Calculated properties

Task: estimate the HSE06 ΔSCF result for an O atom (bonded to 2 Si at 1.68 Å with an angle of 145°; 3.7 Å from the defect's centre; 2.7 Å into the amorphous Si4O5N2 from the other interface) at interstitial H (charge +1; 4.9 Å into the amorphous Si4O5N2 from the interface) in a stack of Si(001) with an overlayer of Si$_4$O$_5$N$_2$ (remark: atoms' shifts narrowly missed their lab check; one small model of the interface).
Answer: core-level O 1s binding-energy shift (relative to the mean line inside the amorphous Si4O5N2 without the defect) 0.65 eV

Task: estimate the r²SCAN ΔSCF result for an O atom (of a hydroxyl; neighbours In at 2.12 Å (which has 6 O), In at 2.25 Å (5 O), In at 2.61 Å (6 O); H at 0.978 Å; 0.98 Å from the defect) at an O vacancy holding two H (charge +2; as one H on metal and a hydroxyl; the missing O was bonded to 1 In and 2 Ga; nearest metals Ga at 1.9 Å, Ga at 2.2 Å, In at 2.8 Å, In at 3.4 Å and In at 3.5 Å) in a-In–Ga–Zn–O with cation ratio In:Ga:Zn = 3:1:1 (remark: a learned potential made the glass; without the cell's charged background, about 0.2 eV higher per unit of positive charge).
Answer: core-level O 1s binding-energy shift (relative to its element's mean in the defect-free film) 1.26 eV

Task: estimate the HSE06 result for the Au$_{\mathrm{Hf}}$ defect in 1T-hafnium disulfide (P$\bar{3}$m1) (remark: this charge state isn't settled).
Answer: distance from the Au atom to its nearest neighbour, S (charge -3) 2.31 Å and displacement of the Au atom from the lattice site (charge -3) 1.44 Å

Task: estimate the LAK on r²SCAN geometries result for an O atom (bonded to 1 In and 2 Ga; 3.47 Å from the defect) at interstitial H (charge -1; as H on metal; nearest metals Ga at 1.7 Å, In at 1.9 Å, Ga at 3.1 Å, Ga at 3.2 Å and In at 3.2 Å) in amorphous In-Ga oxide (In:Ga = 1:2) (remark: such values missed their lab check; a learned potential made the glass; usually not the lowest form at this charge; includes a lasting rearrangement of the glass).
Answer: quadrupole coupling C_Q of ¹⁷O 3.38 MHz